Computed values

tantalum tin sulfide TaSnS₄ (No. 11), 2D sheet, 1 monolayer
functional: r²SCAN+rVV10
cleavage energy: 0.31 J/m2

Sb₂SeTe₂ (No. 12), 2D sheet, 1 monolayer
functional: SevenNet-l3i5+D3(BJ) (machine-learned potential)
cleavage energy: 0.43 J/m2

Po₂Bi₂S (No. 166), 2D sheet, N = 2 layers
functional: r²SCAN+D3(BJ)
cleavage energy: 0.36 J/m2

Pb₂KC₂O₆F (No. 194), 2D sheet, 1 monolayer
functional: HSE06+D3
cleavage energy: 0.42 J/m2

CuAsO2 (P-1), sheet, 1 layer
functional: r²SCAN+D3(BJ)
cleavage energy: 0.41 J/m2

tantalum tungsten molybdenum sulfide Ta₂WMo₂S₁₀ (No. 8), 2D sheet, 1 monolayer
functional: r²SCAN+D3(BJ)
cleavage energy: 0.48 J/m2

barium diselenite (BaSe₂O₅) (No. 15), 2D sheet, N = 2 layers
functional: r²SCAN+D3(BJ)
cleavage energy: 0.37 J/m2

TaBSe (No. 166), 2D sheet, N = 2 layers
functional: rVV10
remark: doubtful
cleavage energy: 0.57 J/m2

Ti2SbTe2 (R-3m), sheet, 1 layer
functional: rVV10
cleavage energy: 0.50 J/m2

AgSeO₃ (No. 11), 2D sheet, N = 2 layers
functional: r²SCAN+D3(BJ)
cleavage energy: 0.62 J/m2

Li₂H₆PtO₆ (No. 147), 2D sheet, 1 monolayer
functional: DFT (LDA)
cleavage energy: 1.44 J/m2

zirconium tungsten molybdenum sulfide ZrWMoS₆ (No. 8), 2D sheet, N = 2 layers
functional: r²SCAN+D3(BJ)
cleavage energy: 0.45 J/m2